Simulation summary

single Cu adatom at an Ge-substituted close-packed step of Cu(100), with every second edge atom replaced by Ge by r2SCAN+rVV10 (remark: this method missed its lab check on barriers; the added element's arrangement is assumed) → terrace hopping barrier, upper terrace 0.628 eV, diffusion barrier for hopping along the lower step edge 0.394 eV, step-descent barrier by hopping, from the upper step edge 0.791 eV, Schwoebel barrier for hopping over the step edge (descent saddle less terrace saddle) 0.275 eV, descent saddle-point energy for the exchange mechanism, relative to the upper-edge adsorption site 0.306 eV, step-edge (Ehrlich–Schwoebel) barrier for interlayer exchange, descent saddle minus terrace saddle -0.210 eV
isolated Ir adatom at an Ge-alloyed B-type step edge on Ir(111) (Ge in alternate edge sites) by RPBE (remark: the same calculation in r2SCAN+rVV10 missed its lab check on barriers; the adatom is metastable, as it's lower once it enters or rearranges the surface; the added element's arrangement is assumed) → terrace hopping barrier, upper terrace 0.322 eV, diffusion barrier for hopping along the lower step edge 0.882 eV, step-descent barrier by hopping, from the upper step edge 0.611 eV, Schwoebel barrier for hopping over the step edge (descent saddle less terrace saddle) -0.071 eV, descent saddle-point energy for the exchange mechanism, relative to the upper-edge adsorption site 0.129 eV, step-edge (Ehrlich–Schwoebel) barrier for interlayer exchange, descent saddle minus terrace saddle -0.553 eV